{"formula": "La3Te2S", "sg": "C2/m, no. 12", "xc": "r²SCAN+rVV10", "ε″ (interband, 3 eV)": 3.7, "ε″ (interband, 5 eV)": 7.7}
{"formula": "strontium aluminum zirconium oxide Sr3Al2ZrO9", "sg": "P-3m1, no. 164", "xc": "DFT (r2SCAN)", "ε″ (interband, 3 eV)": 0.30, "ε″ (interband, 5 eV)": 0.01}
{"formula": "InGa2Sn2", "sg": "P4/mbm", "xc": "DFT (r2SCAN)", "ε″ (interband, 0.5 eV)": 208, "ε″ (interband, 0.75 eV)": 113, "ε″ (interband, 1 eV)": 68, "ε″ (interband, 1.25 eV)": 60, "ε″ (interband, 1.5 eV)": 51, "ε″ (interband, 2 eV)": 24}
{"formula": "RbCo2As2", "sg": "I4/mmm", "xc": "DFT (r2SCAN)", "ε″ (interband, 0.5 eV)": 9.0, "ε″ (interband, 0.75 eV)": 9.3, "ε″ (interband, 1 eV)": 9.2, "ε″ (interband, 1.25 eV)": 8.8, "ε″ (interband, 1.5 eV)": 16, "ε″ (interband, 2 eV)": 14}
{"formula": "Ti2NH", "sg": "P3m1, no. 156", "xc": "DFT (r2SCAN)", "ε″ (interband, 3 eV)": 12, "ε″ (interband, 5 eV)": 5.6}
{"formula": "Sc2PtAl3 intermetallic", "sg": "P63/mmc, no. 194", "xc": "DFT (r2SCAN)", "ε″ (interband, 3 eV)": 11, "ε″ (interband, 5 eV)": 12}
{"formula": "SrMg5Zn2", "sg": "Immm", "xc": "DFT (r2SCAN)", "ε″ (interband, 3 eV)": 7.1, "ε″ (interband, 5 eV)": 1.5}
{"formula": "Ti5Co4Ag intermetallic", "sg": "P4/mmm, no. 123", "xc": "DFT (r2SCAN)", "ε″ (interband, 3 eV)": 26, "ε″ (interband, 5 eV)": 9.3}
{"formula": "Sr2YScSe4", "sg": "P2/m", "xc": "r²SCAN+rVV10", "ε″ (interband, 3 eV)": 0.56, "ε″ (interband, 5 eV)": 6.3}
{"formula": "nickel gold oxide NiAuO2", "sg": "P63/mmc, no. 194", "xc": "r²SCAN+U", "ε″ (interband, 3 eV)": 4.8, "ε″ (interband, 5 eV)": 8.2}
{"formula": "calcium rhodium germanide Ca2Rh5Ge4", "sg": "Fmmm, no. 69", "xc": "DFT (r2SCAN)", "ε″ (interband, 3 eV)": 9.4, "ε″ (interband, 5 eV)": 6.8}
{"formula": "Y2Ni3 intermetallic", "sg": "Immm, no. 71", "xc": "DFT (r2SCAN)", "ε″ (interband, 0.5 eV)": 60, "ε″ (interband, 0.75 eV)": 43, "ε″ (interband, 1 eV)": 32, "ε″ (interband, 1.25 eV)": 28, "ε″ (interband, 1.5 eV)": 27, "ε″ (interband, 2 eV)": 22}